Computed values

| Crystal | Space group | Theory | Thin-film extinction coefficient (k) at λ = 365 nm | Refractive index n of the film at 365 nm |
|---|---|---|---|---|
| ZnLa3O | Imma | r²SCAN, with independent particles | 2.04 | 1.44 |
| Zr4BN3 | Pm-3m | r²SCAN, with independent particles | 1.45 | 2.28 |
| AgFeV2O7 | P-1 | r²SCAN+U with the gap of HSE06, with independent particles | 0.19 | 2.65 |
| Rh2La3Ge3 | Cmcm | r²SCAN, with independent particles | 2.31 | 2.35 |
| Cu3In3O8 | P-1 | r²SCAN+rVV10 with the gap of HSE06, with independent particles | 0.61 | 2.21 |
| Ir4Cu3O12 | Im-3 | r²SCAN, with independent particles | 1.21 | 2.40 |
| Nb2LiO5 | Cmcm | r²SCAN, with independent particles | 0.02 | 2.04 |
| Ni3P-type Ta3Ge | - | r²SCAN, with independent particles | 2.62 | 2.87 |
| PbSc2Te | R-3m | r²SCAN+rVV10, with independent particles | 2.15 | 2.56 |
| Al3RuY3Si2 | P-62m | r²SCAN, with independent particles | 2.96 | 3.09 |
| AlFe8Nb3 | P3m1 | r²SCAN, with independent particles | 3.28 | 2.85 |
| wurtzite LiI | - | r²SCAN+rVV10 with the gap of HSE06, with independent particles | 0.00 | 1.93 |
| Mn3Ni5 | Cmmm | r²SCAN, with independent particles | 3.51 | 1.86 |
| BaNb4O6 | P4/mmm | r²SCAN, with independent particles | 1.84 | 1.91 |
| Cu3Si | P63/mmc | r²SCAN, with independent particles | 2.83 | 2.01 |
| Bi12YO20 | I23 | r²SCAN, with independent particles | 0.34 | 2.93 |